Computed values

At the r2SCAN+rVV10 level, w-ZnO:Ca with Ca at 8.33% of cation sites ((0001) film at 0% biaxial strain, one quasi-random Zn44Ca4O48 cell, uniform polarization reversal through the layered hexagonal structure) shows a volume per cation site (TS) of 22.50 Å3, a saddle-point c/a ratio of 1.484 and a theoretical energy band gap (at the transition state) of 1.69 eV.
According to r2SCAN+rVV10, Hf0.5Zr0.5O2 in the orthorhombic Pbcn structure with 12.5% Ti substitution on the cation sublattice (clamped to the polar phase's (001) plane at -2% biaxial strain, in its own lowest orientation, one quasi-random Hf14Zr14Ti4O64 cell) has a volume per cation site of 35.52 Å3 and an in-plane film stress, averaged over the two in-plane directions (tensile > 0) of -1.6 GPa.